Simulation summary

With DFT (PBEsol), we obtain for MoCo2Al (No. 123) a lowest optical phonon at the zone centre (negative if imaginary) of 178.9 cm⁻¹, a resistivity from phonons at 300 K (in the basal plane) of 11.37 μΩ cm, a resistivity from phonons at 300 K (along c) of 7.429 μΩ cm and an electrons' mean free path at 300 K of 15.88 nm.
With DFT (PBEsol), we obtain for Ti2RuAl (No. 225) (remark: doubtful) an electron-phonon coupling constant λ of 0.896 and an electrons' mean free path at 300 K of 1.385 nm.